DFT results

At the PET-OMat-S (machine-learned potential) level, RbMgBi (P4/nmm) (-0.75% biaxial strain in the (110) plane) shows a lowest zone-center optical phonon frequency (negative if imaginary) of 48.75 cm-1. According to DFT (PBEsol), Nb2TaSiC4 (P3m1) (under 4.5 GPa pressure) has a lowest zone-center optical phonon frequency (negative if imaginary) of 70.78 cm-1. According to DFT (r2SCAN), Ga5N2Sb3 (R3m) has a lowest zone-center optical phonon frequency (negative if imaginary) of 30.17 cm-1. At the hybrid DFT (HSE06) level, wurtzite CdTe (P63mc) (+3% biaxial strain in the (11-20) plane, other dimensions held) shows a lowest zone-center optical phonon frequency (negative if imaginary) of 34.18 cm-1.